First-principles data

Task: estimate the PBEsol+U result for Ge substituting for Bi in ZnBi2O4 (space group C2/m) (1 in 8).
Answer: total spin magnetic moment of the cell 0.999 Bohr magnetons and largest atomic spin magnetic moment 0.314 Bohr magnetons